DFT results

compound; space group; theory; result
ZrTiN; Pmmn; r2SCAN meta-GGA; "mean Bader atomic volume of zirconium 20.0 Å³; mean Bader atomic volume of titanium 11.4 Å³; mean Bader atomic volume of nitrogen 11.9 Å³"
C22H26Br2N2O2; P-1; r2SCAN+rVV10; compression modulus 13 GPa